Relaxed structures from a DFT study of the step Ge2H6(g) → GeH3* + GeH3* (at the two atoms of one dimer (bare Si and bare Si)) on otherwise H-covered Si0.5Ge0.5(001)-2×1

They can include metastable forms, forms that only their symmetry keeps from distorting, and reference structures, such as a clean host or a free molecule. Many lattices were held, and may come from another functional. Learned potentials proposed many of the starting structures, and made any amorphous part.

A slab (57 Ge, 52 H and 57 Si atoms), relaxed in r2SCAN+rVV10 with the first 64 atoms held:
166
Lattice="15.6879 0 0 0 15.6879 0 0 0 22" pbc="T T F"
H 1.961 0.828 4.782
H 5.883 0.79 4.75
H 9.805 0.828 4.782
H 13.727 0.79 4.75
H 1.961 3.094 4.782
H 5.883 3.132 4.75
H 9.805 3.094 4.782
H 13.727 3.132 4.75
H 1.961 4.75 4.782
H 5.883 4.75 4.782
H 9.805 4.712 4.75
H 13.727 4.712 4.75
H 1.961 7.016 4.782
H 5.883 7.016 4.782
H 9.805 7.054 4.75
H 13.727 7.054 4.75
H 1.961 8.634 4.75
H 5.883 8.634 4.75
H 9.805 8.634 4.75
H 13.727 8.672 4.782
H 13.727 10.938 4.782
H 1.961 10.976 4.75
H 5.883 10.976 4.75
H 9.805 10.976 4.75
H 1.961 12.594 4.782
H 5.883 12.594 4.782
H 9.805 12.556 4.75
H 13.727 12.594 4.782
H 1.961 14.86 4.782
H 5.883 14.86 4.782
H 9.805 14.898 4.75
H 13.727 14.86 4.782
Si 1.961 1.961 5.75
Ge 5.883 1.961 5.75
Si 9.805 1.961 5.75
Ge 13.727 1.961 5.75
Si 1.961 5.883 5.75
Si 5.883 5.883 5.75
Ge 9.805 5.883 5.75
Ge 13.727 5.883 5.75
Ge 1.961 9.805 5.75
Ge 5.883 9.805 5.75
Ge 9.805 9.805 5.75
Si 13.727 9.805 5.75
Si 1.961 13.727 5.75
Si 5.883 13.727 5.75
Ge 9.805 13.727 5.75
Si 13.727 13.727 5.75
Si 0 1.961 7.137
Ge 3.922 1.961 7.137
Si 7.844 1.961 7.137
Ge 11.766 1.961 7.137
Ge 0 5.883 7.137
Si 3.922 5.883 7.137
Ge 7.844 5.883 7.137
Ge 11.766 5.883 7.137
Ge 0 9.805 7.137
Si 3.922 9.805 7.137
Si 7.844 9.805 7.137
Si 11.766 9.805 7.137
Ge 0 13.727 7.137
Ge 3.922 13.727 7.137
Si 7.844 13.727 7.137
Si 11.766 13.727 7.137
Si 7.842 0.002 8.478
Si 15.654 0.032 8.509
Ge 7.809 3.895 8.53
Si 11.822 3.919 8.525
Ge 15.629 3.891 8.539
Si 3.945 3.951 8.484
Ge 3.923 7.848 8.513
Si 15.684 7.846 8.517
Ge 7.837 7.872 8.541
Ge 11.787 7.877 8.541
Ge 3.932 11.733 8.535
Si 7.849 11.763 8.474
Si 11.773 11.766 8.472
Si 15.673 11.763 8.518
Ge 3.921 0.001 8.566
Ge 11.797 15.656 8.558
Si 1.905 0.024 9.826
Ge 1.989 3.902 9.828
Ge 9.839 3.886 9.835
Si 1.929 7.877 9.816
Si 1.925 11.738 9.816
Si 9.808 11.771 9.773
Si 9.768 15.671 9.824
Si 9.811 7.888 9.857
Si 13.768 0.001 9.976
Ge 5.836 3.926 9.997
Si 13.695 3.889 9.986
Ge 5.875 7.858 10.019
Ge 13.774 7.864 9.991
Ge 5.931 11.756 9.978
Ge 13.72 11.775 9.95
Ge 5.925 15.685 9.987
Si 1.942 9.808 11.134
Si 9.798 9.845 11.123
Ge 1.94 13.722 11.135
Si 9.78 13.71 11.101
Si 1.966 1.935 11.165
Si 9.793 1.911 11.155
Ge 1.949 5.919 11.166
Ge 9.821 5.907 11.171
Si 13.717 1.945 11.352
Ge 13.764 5.853 11.43
Si 13.767 9.824 11.403
Si 13.764 13.752 11.366
Ge 5.842 1.958 11.47
Ge 5.88 5.89 11.48
Ge 5.89 9.815 11.495
Ge 5.902 13.716 11.467
Ge 0.075 1.99 12.646
Ge 11.668 1.963 12.648
Si 0.115 9.807 12.63
Ge 11.677 9.787 12.63
Ge 11.673 13.731 12.59
Si 3.745 1.94 12.691
Ge 7.974 1.929 12.721
Si 0.127 5.899 12.712
Ge 11.684 5.892 12.747
Si 3.744 9.8 12.66
Si 8.025 9.827 12.677
Si 0.076 13.691 12.652
Si 3.783 13.716 12.677
Si 8.018 13.699 12.667
Ge 3.791 5.924 12.771
Ge 7.981 5.918 12.767
Si 0.681 3.95 13.911
Si 11.086 3.903 13.936
Si 0.705 7.879 13.871
Si 3.112 7.916 13.925
Si 8.641 7.922 13.933
Si 11.042 7.875 13.938
Si 0.668 11.749 13.852
Ge 3.122 11.76 13.903
Si 8.602 11.769 13.885
Ge 11.049 11.77 13.907
Si 8.593 15.618 13.91
Ge 0.665 15.652 13.915
Ge 3.166 15.662 13.932
Ge 11.036 15.668 13.927
Ge 3.125 3.888 13.961
Ge 8.647 3.909 14.009
H 0.123 11.729 15.242
H 11.655 3.839 15.313
H 0.125 3.919 15.295
H 0.169 7.917 15.263
H 3.598 7.982 15.334
H 8.059 11.779 15.274
H 11.624 11.805 15.342
H 8.055 15.587 15.301
H 3.659 3.842 15.411
H 3.652 11.739 15.354
H 11.614 15.63 15.36
H 0.105 15.664 15.356
H 3.703 15.664 15.381
H 8.115 3.877 15.46
H 6.243 7.893 16.091
Ge 7.771 7.97 16.14
Ge 11.905 7.981 16.146
H 13.414 8.235 16.106
H 11.655 6.668 16.89
H 8.286 6.773 16.942
H 11.248 9.115 16.935
H 8.166 9.251 16.877

A slab (57 Ge, 52 H and 57 Si atoms), relaxed in rev-vdW-DF2 with the first 64 atoms held:
166
Lattice="15.6879 0 0 0 15.6879 0 0 0 22" pbc="T T F"
H 1.961 0.828 4.782
H 5.883 0.79 4.75
H 9.805 0.828 4.782
H 13.727 0.79 4.75
H 1.961 3.094 4.782
H 5.883 3.132 4.75
H 9.805 3.094 4.782
H 13.727 3.132 4.75
H 1.961 4.75 4.782
H 5.883 4.75 4.782
H 9.805 4.712 4.75
H 13.727 4.712 4.75
H 1.961 7.016 4.782
H 5.883 7.016 4.782
H 9.805 7.054 4.75
H 13.727 7.054 4.75
H 1.961 8.634 4.75
H 5.883 8.634 4.75
H 9.805 8.634 4.75
H 13.727 8.672 4.782
H 13.727 10.938 4.782
H 1.961 10.976 4.75
H 5.883 10.976 4.75
H 9.805 10.976 4.75
H 1.961 12.594 4.782
H 5.883 12.594 4.782
H 9.805 12.556 4.75
H 13.727 12.594 4.782
H 1.961 14.86 4.782
H 5.883 14.86 4.782
H 9.805 14.898 4.75
H 13.727 14.86 4.782
Si 1.961 1.961 5.75
Ge 5.883 1.961 5.75
Si 9.805 1.961 5.75
Ge 13.727 1.961 5.75
Si 1.961 5.883 5.75
Si 5.883 5.883 5.75
Ge 9.805 5.883 5.75
Ge 13.727 5.883 5.75
Ge 1.961 9.805 5.75
Ge 5.883 9.805 5.75
Ge 9.805 9.805 5.75
Si 13.727 9.805 5.75
Si 1.961 13.727 5.75
Si 5.883 13.727 5.75
Ge 9.805 13.727 5.75
Si 13.727 13.727 5.75
Si 0 1.961 7.137
Ge 3.922 1.961 7.137
Si 7.844 1.961 7.137
Ge 11.766 1.961 7.137
Ge 0 5.883 7.137
Si 3.922 5.883 7.137
Ge 7.844 5.883 7.137
Ge 11.766 5.883 7.137
Ge 0 9.805 7.137
Si 3.922 9.805 7.137
Si 7.844 9.805 7.137
Si 11.766 9.805 7.137
Ge 0 13.727 7.137
Ge 3.922 13.727 7.137
Si 7.844 13.727 7.137
Si 11.766 13.727 7.137
Si 7.852 0.002 8.492
Si 15.654 0.04 8.531
Si 3.941 3.957 8.5
Si 0.003 7.846 8.543
Ge 3.914 7.848 8.54
Si 7.859 11.763 8.487
Si 11.765 11.766 8.485
Si 15.677 11.762 8.545
Ge 3.913 0.001 8.606
Ge 7.809 3.889 8.562
Si 11.825 3.919 8.553
Ge 15.627 3.885 8.571
Ge 7.843 7.878 8.574
Ge 11.782 7.883 8.574
Ge 3.926 11.727 8.567
Ge 11.794 15.65 8.593
Si 9.808 11.773 9.812
Si 1.89 0.028 9.881
Ge 1.998 3.896 9.887
Ge 9.847 3.879 9.895
Si 1.922 7.882 9.871
Si 9.811 7.896 9.923
Si 1.917 11.734 9.87
Si 9.757 15.668 9.877
Si 13.778 0.002 10.017
Ge 5.822 3.925 10.044
Si 13.688 3.883 10.029
Ge 13.783 7.867 10.037
Ge 5.943 11.752 10.019
Ge 13.714 11.776 9.984
Ge 5.939 15.683 10.031
Ge 5.871 7.861 10.073
Si 1.965 1.926 11.248
Si 9.788 1.898 11.234
Si 1.937 9.81 11.204
Si 9.796 9.857 11.191
Ge 1.933 13.722 11.212
Si 9.774 13.705 11.163
Ge 1.953 5.925 11.252
Ge 9.824 5.91 11.263
Si 13.714 1.941 11.401
Si 13.774 13.757 11.416
Ge 5.832 1.955 11.549
Ge 13.771 5.847 11.497
Si 13.775 9.829 11.464
Ge 5.909 13.713 11.544
Ge 5.881 5.889 11.562
Ge 5.891 9.819 11.581
Ge 0.058 1.997 12.736
Ge 11.678 1.964 12.733
Si 0.11 9.808 12.709
Si 3.732 9.799 12.748
Ge 11.686 9.784 12.713
Si 0.058 13.683 12.741
Ge 11.682 13.733 12.66
Si 3.735 1.932 12.791
Ge 7.971 1.923 12.829
Si 0.124 5.901 12.812
Si 8.035 9.833 12.771
Si 3.784 13.714 12.771
Si 8.029 13.692 12.757
Ge 3.793 5.931 12.896
Ge 7.98 5.923 12.89
Ge 11.698 5.897 12.862
Si 0.654 3.956 14.032
Si 0.684 7.887 13.977
Si 3.096 7.935 14.048
Si 0.637 11.744 13.957
Ge 3.11 11.758 14.017
Si 8.6 11.771 13.997
Ge 11.064 11.775 14.025
Ge 0.634 15.644 14.036
Si 8.59 15.6 14.028
Ge 11.05 15.663 14.049
Ge 3.116 3.876 14.096
Si 11.114 3.897 14.063
Si 8.643 7.942 14.057
Si 11.05 7.887 14.064
Ge 3.165 15.653 14.062
Ge 8.658 3.902 14.158
H 0.066 11.718 15.349
H 11.714 3.815 15.441
H 0.068 3.922 15.418
H 0.122 7.937 15.372
H 8.033 11.783 15.391
H 8.029 15.553 15.424
H 3.59 8.026 15.466
H 3.658 11.731 15.485
H 11.664 11.82 15.473
H 11.657 15.61 15.493
H 0.044 15.651 15.489
H 3.727 15.656 15.524
H 3.664 3.809 15.563
H 8.116 3.862 15.629
H 6.181 7.937 16.174
H 13.466 8.259 16.215
Ge 7.721 7.994 16.26
Ge 11.945 8.014 16.274
H 11.691 6.693 17.03
H 8.12 9.272 17.023
H 8.207 6.772 17.066
H 11.296 9.162 17.073

A slab (57 Ge, 52 H and 57 Si atoms), relaxed in PBEsol with the first 64 atoms held:
166
Lattice="15.6879 0 0 0 15.6879 0 0 0 22" pbc="T T F"
H 1.961 0.828 4.782
H 5.883 0.79 4.75
H 9.805 0.828 4.782
H 13.727 0.79 4.75
H 1.961 3.094 4.782
H 5.883 3.132 4.75
H 9.805 3.094 4.782
H 13.727 3.132 4.75
H 1.961 4.75 4.782
H 5.883 4.75 4.782
H 9.805 4.712 4.75
H 13.727 4.712 4.75
H 1.961 7.016 4.782
H 5.883 7.016 4.782
H 9.805 7.054 4.75
H 13.727 7.054 4.75
H 1.961 8.634 4.75
H 5.883 8.634 4.75
H 9.805 8.634 4.75
H 13.727 8.672 4.782
H 13.727 10.938 4.782
H 1.961 10.976 4.75
H 5.883 10.976 4.75
H 9.805 10.976 4.75
H 1.961 12.594 4.782
H 5.883 12.594 4.782
H 9.805 12.556 4.75
H 13.727 12.594 4.782
H 1.961 14.86 4.782
H 5.883 14.86 4.782
H 9.805 14.898 4.75
H 13.727 14.86 4.782
Si 1.961 1.961 5.75
Ge 5.883 1.961 5.75
Si 9.805 1.961 5.75
Ge 13.727 1.961 5.75
Si 1.961 5.883 5.75
Si 5.883 5.883 5.75
Ge 9.805 5.883 5.75
Ge 13.727 5.883 5.75
Ge 1.961 9.805 5.75
Ge 5.883 9.805 5.75
Ge 9.805 9.805 5.75
Si 13.727 9.805 5.75
Si 1.961 13.727 5.75
Si 5.883 13.727 5.75
Ge 9.805 13.727 5.75
Si 13.727 13.727 5.75
Si 0 1.961 7.137
Ge 3.922 1.961 7.137
Si 7.844 1.961 7.137
Ge 11.766 1.961 7.137
Ge 0 5.883 7.137
Si 3.922 5.883 7.137
Ge 7.844 5.883 7.137
Ge 11.766 5.883 7.137
Ge 0 9.805 7.137
Si 3.922 9.805 7.137
Si 7.844 9.805 7.137
Si 11.766 9.805 7.137
Ge 0 13.727 7.137
Ge 3.922 13.727 7.137
Si 7.844 13.727 7.137
Si 11.766 13.727 7.137
Si 7.845 0.002 8.477
Si 15.652 0.035 8.511
Ge 7.808 3.893 8.539
Si 11.825 3.919 8.531
Ge 15.626 3.889 8.547
Si 3.946 3.953 8.484
Ge 3.92 7.848 8.517
Si 15.685 7.846 8.521
Ge 7.838 7.875 8.549
Ge 11.788 7.879 8.549
Ge 3.932 11.731 8.542
Si 7.852 11.763 8.473
Si 11.772 11.766 8.471
Si 15.672 11.762 8.523
Ge 3.919 0.001 8.577
Ge 11.799 15.654 8.567
Si 1.898 0.026 9.836
Ge 1.992 3.899 9.839
Ge 9.844 3.883 9.849
Si 1.926 7.88 9.826
Si 1.922 11.736 9.826
Si 9.809 11.771 9.777
Si 9.764 15.668 9.833
Si 9.812 7.893 9.872
Si 13.774 0.001 9.985
Ge 5.831 3.926 10.007
Si 13.692 3.886 9.997
Ge 5.872 7.858 10.031
Ge 13.779 7.865 10.002
Ge 5.937 11.756 9.985
Ge 13.717 11.776 9.956
Ge 5.932 15.683 9.995
Si 1.939 9.808 11.148
Si 9.797 9.849 11.137
Ge 1.937 13.722 11.149
Si 9.778 13.707 11.111
Si 1.966 1.932 11.183
Si 9.792 1.904 11.171
Ge 1.948 5.921 11.184
Ge 9.822 5.91 11.193
Si 13.716 1.942 11.36
Ge 13.767 5.85 11.445
Si 13.77 9.827 11.414
Si 13.769 13.754 11.374
Ge 5.838 1.955 11.487
Ge 5.879 5.89 11.499
Ge 5.89 9.817 11.513
Ge 5.904 13.715 11.483
Si 0.114 9.807 12.641
Ge 11.679 9.785 12.644
Ge 11.675 13.732 12.598
Si 3.741 1.937 12.71
Ge 7.973 1.925 12.741
Ge 0.071 1.99 12.664
Ge 11.671 1.962 12.663
Si 0.127 5.9 12.733
Si 3.739 9.8 12.673
Si 8.027 9.828 12.695
Si 0.073 13.689 12.668
Si 3.782 13.716 12.692
Si 8.021 13.695 12.681
Ge 3.787 5.926 12.798
Ge 7.981 5.922 12.794
Ge 11.686 5.896 12.774
Si 0.681 3.951 13.93
Si 0.702 7.884 13.887
Si 3.102 7.923 13.946
Si 0.668 11.748 13.863
Ge 3.117 11.76 13.918
Si 8.607 11.768 13.898
Ge 11.048 11.771 13.924
Ge 0.664 15.648 13.935
Si 8.598 15.611 13.925
Ge 11.035 15.665 13.947
Ge 3.12 3.884 13.987
Ge 8.652 3.905 14.035
Si 11.086 3.901 13.955
Si 8.642 7.929 13.961
Si 11.039 7.881 13.965
Ge 3.163 15.659 13.955
H 11.659 3.832 15.346
H 0.12 3.917 15.327
H 0.149 7.928 15.289
H 0.119 11.726 15.266
H 8.063 11.777 15.303
H 8.056 15.576 15.33
H 3.599 7.997 15.367
H 3.646 11.737 15.385
H 11.623 11.807 15.374
H 11.616 15.623 15.394
H 0.1 15.659 15.39
H 3.702 15.661 15.418
H 3.654 3.832 15.451
H 8.123 3.872 15.502
H 6.225 7.913 16.107
H 13.429 8.23 16.122
Ge 7.761 7.978 16.165
Ge 11.909 7.998 16.171
H 11.641 6.684 16.923
H 8.168 9.26 16.909
H 8.267 6.767 16.965
H 11.262 9.15 16.957
